First-principles data

RPA@PBEsol//r²SCAN+rVV10 predicts that Hf(NMe2)4 adsorbed on β-Si3N4(0001) with 6.0 OH and 6.0 NH per nm² (molecular adsorption, coverage 0.67 nm⁻²) (remark: not checked against measurements; the surface is metastable, as it has a lower form; at best metastable, as a reacted form is lower in r2SCAN+rVV10) has a binding energy to the surface (negative if bound) of -0.68 eV.
RPA@PBEsol//r²SCAN+rVV10 predicts that SiMe3Cl adsorbed on bare α-quartz SiO2(0001), closed by siloxane bridges (molecular adsorption, coverage 0.70 nm⁻²) (remark: not checked against measurements) has a binding energy to the surface (negative if bound) of -0.24 eV.
HSE06-D3//r²SCAN+rVV10 gives HI on the Si(100)-(2×1):H surface, one H on every dimer atom (molecular adsorption, coverage 0.85 nm⁻²) (remark: not checked against measurements) a binding energy to the surface (negative if bound) of -0.27 eV.
RPBE//rev-vdW-DF2 predicts that SiCl3I on Si-terminated RhSi(011) (MnP prototype, axes b < a < c) (remark: the same calculation in rev-vdW-DF2 missed its lab check) has a ΔE_ads (negative for stable adsorption) of 0.25 eV and a formation energy relative to HCl(g), SiH4(g), HI(g) and H2(g) of -2.36 eV.